With r2SCAN+rVV10, we obtain for the reaction Ru(cymene)(chd) → C16H21Ru* + H* (by C-H scission; Ru(cymene)(chd) = (1,3-cyclohexadiene)(p-cymene)ruthenium) at a full inhibitor layer of acetic acid (bound by AcOH → C2H3O2* + ½ H2; 7.6 per nm²), less one molecule per cell, on Ru(0001) (clean surface) (cell footprint 1.57 nm²) a C–H distance between the reacting atoms in the transition state of 1.67 Å, a H–Ru distance between the reacting atoms in the transition state of 1.60 Å and a C–Ru distance between the reacting atoms in the transition state of 2.97 Å.
Calculations on the reaction Mo(cht)(CO)3 → C10H7MoO3* + H* (by C-H scission; Mo(cht)(CO)3 = tricarbonyl(cycloheptatriene)molybdenum) at a full inhibitor layer of (dimethylamino)trimethylsilane (bound by SiMe3(NMe2) → SiC5H14N* + ½ H2; 2.0 per nm²) on W(110) (clean surface) (cell footprint 1.48 nm²) with r2SCAN+rVV10 (remark: the inhibitors move aside, over an unknown barrier) yield a C–H distance between the reacting atoms in the transition state of 1.50 Å, a H–W distance between the reacting atoms in the transition state of 1.82 Å and a C–W distance between the reacting atoms in the transition state of 2.19 Å.
With r2SCAN+rVV10, we obtain for the reaction Zr(NMe2)4 → C8H23N4Zr* + H* (by C-H scission; Zr(NMe2)4 = tetrakis(dimethylamido)zirconium) at a full inhibitor layer of butanethiol (bound by BuSH → C4H9S* + ½ H2; 6.1 per nm²), less one molecule per cell, on Cu(111) (clean surface) (cell footprint 1.48 nm²) a C–H distance between the reacting atoms in the transition state of 2.38 Å, a H–Cu distance between the reacting atoms in the transition state of 1.56 Å and a C–Cu distance between the reacting atoms in the transition state of 3.35 Å.
With r2SCAN+rVV10, we obtain for the reaction Ru(tmm)(CO)3 → C7H5O3Ru* + H* (by C-H scission; Ru(tmm)(CO)3 = tricarbonyl(trimethylenemethane)ruthenium) at a full inhibitor layer of acetic acid (bound by AcOH → C2H3O* + O* + ½ H2; 3.9 per nm²), less one molecule per cell, on bare Mo(110) (1.54 nm² cell) a C–H distance between the reacting atoms in the transition state of 1.47 Å, a H–Mo distance between the reacting atoms in the transition state of 1.79 Å and a C–Mo distance between the reacting atoms in the transition state of 2.31 Å.